Compound  System  Method  Remark  Result
dried amorphous SiO2 with strained, exposed Si sites, 1.4 free OH/nm² and adsorbed SiH3(NiPr2)  non-dissociative adsorption, θ = 0.69 nm⁻²  r2SCAN+rVV10  this method missed its lab check; one small patch, and a learned potential made the glass; the surface is metastable, as it has a lower form; at best metastable, as a reacted form is lower in r2SCAN+rVV10  energy of adsorption, negative when adsorption is favorable -1.50 eV
cubic indium sesquioxide  Ti_In, C2 site of the In sublattice, net charge +1, 1x10^20 defects per cm^3, ignoring scattering by free electrons and holes  r2SCAN + T-matrix and Boltzmann transport  this method missed its lab check on dopants that give free carriers  lattice thermal conductivity at 300 K with defect scattering from the mass difference only 13.0 W/m-K